Computed values

La8Si5Bi [I-4]; DFT (r2SCAN); average volume per atom: 30.0 Å3/atom
HfGa$_2$Br$_4$Cl$_2$ [#12]; r²SCAN+rVV10; average volume per atom: 29.8 Å3/atom
CdBrCl [#160]; r²SCAN+rVV10; average volume per atom: 26.7 Å3/atom
Rb2Ag2GeSe4 [Fddd]; r²SCAN+rVV10; average volume per atom: 28.6 Å3/atom
MnPdBr6 [C2/m]; r²SCAN+U+rVV10; average volume per atom: 26.6 Å3/atom
PdPtBi intermetallic [#12]; DFT (r2SCAN); average volume per atom: 20.3 Å3/atom
thallium palladium sulfide TlPd$_2$S$_3$ [#166]; DFT (r2SCAN); average volume per atom: 22.0 Å3/atom
barium silver tin sulfide BaAgSn$_2$S$_4$ [#63]; r²SCAN+rVV10; average volume per atom: 24.4 Å3/atom
Tl3MnSb2Te6 [C2/m]; r²SCAN+rVV10; average volume per atom: 31.4 Å3/atom
Ba3U2VO9 [P-3m1]; r²SCAN+U; average volume per atom: 15.7 Å3/atom
Fe3Ni2Pt4 [C2/m]; DFT (r2SCAN); average volume per atom: 13.4 Å3/atom
Bi4O4ICl3 [P4mm]; r²SCAN+rVV10; average volume per atom: 20.1 Å3/atom
rubidium potassium thallium bromide Rb$_2$KTl$_3$Br$_6$ [#12]; r²SCAN+rVV10; average volume per atom: 37.2 Å3/atom
yttrium iridium silicide YIrSi [#129]; DFT (r2SCAN); average volume per atom: 18.9 Å3/atom
barium copper indium nitride Ba$_8$Cu$_3$In$_4$N$_5$ [#71]; r²SCAN+rVV10; average volume per atom: 24.9 Å3/atom
lead zinc fluoride Pb$_2$ZnF$_6$ [#138]; DFT (r2SCAN); average volume per atom: 14.1 Å3/atom